Relaxed structures from a DFT study of the Ta-terminated rock-salt TaN(111) / fcc Rh(111) junction

They can include metastable forms and reference structures, such as a clean host or a free molecule. Learned potentials proposed many of the starting structures, and made any amorphous part.

The stack (N12Rh20Ta12), relaxed in r2SCAN under constraints:
44
Lattice="5.3799 0 0 -2.69 4.6592 0 0 0 33" pbc="T T F"
N 1.793 0 6.5
N -0.897 1.553 6.5
N 1.793 3.106 6.5
Ta 3.587 0 7.771
Ta 0.897 1.553 7.771
Ta -1.793 3.106 7.771
N 0 0 9.042
N 2.69 1.553 9.042
N 0 3.106 9.042
Ta 1.793 0 10.312
Ta -0.897 1.553 10.312
Ta 1.793 3.106 10.312
N 3.587 0 11.583
N 0.897 1.553 11.583
N -1.793 3.106 11.583
Ta 0 0 12.854
Ta 2.69 1.553 12.854
Ta 0 3.106 12.854
N 1.792 3.106 14.043
N -0.896 1.554 14.178
N -0.893 4.657 14.169
Ta 0.925 1.592 15.393
Ta 3.534 3.107 15.395
Ta 0.921 4.612 15.397
Rh 1.79 3.104 17.5
Rh 0.394 0.7 17.578
Rh 3.098 0.86 17.579
Rh -0.808 3.098 17.58
Rh 4.482 1.549 19.825
Rh 1.752 1.55 19.832
Rh 3.157 3.845 19.83
Rh 0.466 3.913 19.832
Rh 0.442 2.332 22.026
Rh 3.133 2.319 22.024
Rh -0.898 4.654 22.027
Rh 1.799 4.655 22.024
Rh 0.445 0.771 24.188
Rh 3.135 0.771 24.188
Rh -0.9 3.101 24.188
Rh 1.79 3.101 24.188
Rh 1.79 1.548 26.381
Rh 4.48 1.548 26.381
Rh 0.445 3.877 26.381
Rh 3.135 3.877 26.381

The stack (N12Rh20Ta12), relaxed in r2SCAN under constraints:
44
Lattice="5.3799 0 0 -2.69 4.6592 0 0 0 33" pbc="T T F"
N 1.793 0 6.5
N -0.897 1.553 6.5
N 1.793 3.106 6.5
Ta 3.587 0 7.771
Ta 0.897 1.553 7.771
Ta -1.793 3.106 7.771
N 0 0 9.042
N 2.69 1.553 9.042
N 0 3.106 9.042
Ta 1.793 0 10.312
Ta -0.897 1.553 10.312
Ta 1.793 3.106 10.312
N 3.587 0 11.583
N 0.897 1.553 11.583
N -1.793 3.106 11.583
Ta 0 0 12.854
Ta 2.69 1.553 12.854
Ta 0 3.106 12.854
N 1.792 3.104 14.044
N 4.48 1.555 14.17
N -0.888 4.659 14.179
Ta 0.917 1.592 15.395
Ta 3.538 3.109 15.398
Ta 0.93 4.616 15.404
Rh 1.784 3.097 17.494
Rh 0.404 0.686 17.571
Rh 3.079 0.843 17.58
Rh -0.819 3.101 17.584
Rh 0.472 2.288 19.839
Rh 3.152 2.366 19.838
Rh -0.901 4.654 19.83
Rh 1.745 4.652 19.839
Rh 0.44 0.763 22.031
Rh 3.13 0.776 22.031
Rh -0.894 3.1 22.032
Rh 1.788 3.1 22.028
Rh 1.787 1.545 24.192
Rh 4.477 1.545 24.192
Rh 0.442 3.874 24.192
Rh 3.132 3.874 24.192
Rh 0.442 2.321 26.385
Rh 3.132 2.321 26.385
Rh -0.903 4.651 26.385
Rh 1.787 4.651 26.385

The stack (N12Rh20Ta12), relaxed in r2SCAN under constraints:
44
Lattice="5.3799 0 0 -2.69 4.6592 0 0 0 33" pbc="T T F"
N 1.793 0 6.5
N -0.897 1.553 6.5
N 1.793 3.106 6.5
Ta 3.587 0 7.771
Ta 0.897 1.553 7.771
Ta -1.793 3.106 7.771
N 0 0 9.042
N 2.69 1.553 9.042
N 0 3.106 9.042
Ta 1.793 0 10.312
Ta -0.897 1.553 10.312
Ta 1.793 3.106 10.312
N 3.587 0 11.583
N 0.897 1.553 11.583
N -1.793 3.106 11.583
Ta 0 0 12.854
Ta 2.69 1.553 12.854
Ta 0 3.106 12.854
N 1.793 0 14.043
N -0.892 1.552 14.178
N 1.792 3.106 14.17
Ta 0.927 1.507 15.399
Ta -1.772 3.148 15.391
Ta 0.845 4.656 15.395
Rh -0.901 4.657 17.5
Rh 4.57 0.006 17.582
Rh 3.098 2.245 17.577
Rh 0.393 2.406 17.58
Rh 1.75 1.556 19.831
Rh 4.48 1.556 19.825
Rh 0.464 3.92 19.832
Rh 3.155 3.851 19.832
Rh 0.441 0.774 22.025
Rh 3.131 0.787 22.025
Rh -0.892 3.109 22.026
Rh 1.79 3.11 22.027
Rh 1.791 0.005 24.188
Rh 4.481 0.005 24.188
Rh 0.446 2.334 24.188
Rh 3.136 2.334 24.188
Rh -0.899 1.558 26.381
Rh 1.791 1.558 26.381
Rh -2.244 3.887 26.381
Rh 0.446 3.887 26.381
